Calculated properties

optB88-vdW//rev-vdW-DF2 gives Ru(CH3C(CH)CHC(CH2)CH3)* → Ru* + CH3C(CH)CHC(CH2)CH3* on Ru(0001) (remark: this method puts whole depositions too far uphill) a reaction energy (each species adsorbed separately) of -0.30 eV.

r2SCAN+rVV10 predicts that the reaction HfCl4 → HfCl3* + Cl* at a full inhibitor layer of (dimethylamino)trimethylsilane (bound by SiMe3(NMe2) → SiC5H14N* + ½ H2; 2.0 per nm²) on bare (110) face of molybdenum (cell footprint 1.54 nm²) (remark: not checked against measurements; other bonds change too; the inhibitors move aside, over an unknown barrier) has a reaction energy (from the separated reactants to the adsorbed products) of -1.89 eV.